First-principles data

We ran r2SCAN on HSE06 geometries on a hydrogen–vacancy defect pair (H_i–V_Al) in α-Al2O3 [R-3c] (charge -1, spin 1/2, about C1 symmetry, nucleus: Al with 6 O at 1.85 to 1.97 Å, 3.99 Å from the atom with the most spin) and found that its quadrupole coupling eQVzz/h of ²⁷Al is 2.49 MHz and its net spin on the atom (in its Voronoi cell) is 0.006 electrons.
When a carbon dopant on a nitrogen site (C_N) in wurtzite AlN [P63mc] (charge +2, spin 1/2, about Cs symmetry, nucleus: Al with 3 N at 1.81 Å and 1 C at 2.00 Å, 2.0 Å from the atom with the most spin) is calculated with PBEsol on HSE06 geometries (remark: this charge is never the stable one; the ground state is unsure), the quadrupole coupling eQVzz/h of ²⁷Al is 17.3 MHz and the net spin on the atom (in its Voronoi cell) is 0.000 electrons.